Simulation summary

BaRhAg$_2$In$_4$ (11$\bar{2}$0) in R$\bar{3}$m, 11.5 Å thick
functional: DFT (PBEsol)
surface energy σ: 0.7 J/m^2

SnGeSi4N8 in Pm
functional: DFT (PBEsol)
CBM effective mass: 0.42 m0